Computed values

When Cd2MgO3 in Immm is calculated with r2SCAN0, the calculated minimum vertical band gap is 3.488 eV.
When ordered In0.5Ga0.5S0.5Se0.5 in Cm ((001)-plane biaxial strain: -0.75%) is calculated with MN15, the calculated minimum vertical band gap is 3.705 eV.